Calculated properties

r2SCAN+SOC predicts that a Zr-for-Ta substitution (site 1 of 2) in Ta2MoAlN2 in P21/m (1 in every 8 substituted) has an average DOS within approximately ±0.4 eV of the Fermi level of 0.336 states/eV per atom.
r2SCAN+D3(BJ) predicts that ZrVRh6 in P4/mmm has an average DOS within approximately ±0.4 eV of the Fermi level of 0.710 states/eV per atom.
DFT-HSE06 gives Pb substituting for Nb in D022 NbAl3 in I4/mmm (1 in 9) an average DOS within approximately ±0.4 eV of the Fermi level of 0.210 states/eV per atom.
DFT-r2SCAN gives neutral Al on the Cu site in Pt4Cu2Al9 in P-1 (cell size N_atoms = 30) an average DOS within approximately ±0.4 eV of the Fermi level of 0.210 states/eV per atom.
rev-vdW-DF2 gives Hf2NbC3 in P-3m1 an average DOS within approximately ±0.4 eV of the Fermi level of 0.251 states/eV per atom.
BEEF-vdW predicts that Pt substituting for Ni in CaNi4Ga8 in C2/m (1 in 8) has an average DOS within approximately ±0.4 eV of the Fermi level of 0.365 states/eV per atom.
GFN1-xTB (tight binding) gives the neutral Ge vacancy (site 2 of 2) in GeSiC3 in Cm (cell size N_atoms = 50) an average DOS within approximately ±0.4 eV of the Fermi level of 0.112 states/eV per atom.
DFT-HSE06 gives Ca2Zn3Ga4Si in C222 an average DOS within approximately ±0.4 eV of the Fermi level of 0.204 states/eV per atom.
SCAN+rVV10 gives a Pb-for-As substitution (5-fold site) in Ca2Ni3As4 in P4mm (1 in every 16 substituted) an average DOS within approximately ±0.4 eV of the Fermi level of 0.483 states/eV per atom.
HSE12s gives InGaNAs in Pmm2 an average DOS within approximately ±0.4 eV of the Fermi level of 0.104 states/eV per atom.
DFT-HSE06 gives N substituting for O (site 1 of 3) in Yb2Si2O7 in C2/m (7.14% N) (remark: doubtful: this method may have relaxed the cell to another structure than the given one) an average DOS within approximately ±0.4 eV of the Fermi level of 0.365 states/eV per atom.
BEEF-vdW gives MnFe3Pt2Al6 in I4mm an average DOS within approximately ±0.4 eV of the Fermi level of 0.644 states/eV per atom, an electron spin polarization in an energy window around E_F of -41.71 % and a max. atomic spin moment m_s of 1.717 Bohr magnetons.